DFT results

When a surface Y atom (bonded to 5 O, and to O of the adsorbate; 1.3 Å below the adsorbate-free surface's top heavy atom) beside the adsorbed product of the step OH* + CF3COOH → O2CCF3* + H2O on hydroxyl-terminated bixbyite Y2O3(111) with 3.1 bridging OH groups per square nanometer (θ = 0.52 nm⁻²) is calculated with r²SCAN ΔSCF on r²SCAN+rVV10 geometries (remark: its lab check passed, but had no case like this; the product may have lower forms; less sure for a transition metal in a compound), the Y 3d5/2 binding energy shift relative to the substrate peak is 0.21 eV, the Y 3d5/2 initial-state shift vs. the substrate line is 0.13 eV and the final-state contribution to the Y 3d5/2 core-level shift relative to the substrate peak is 0.08 eV.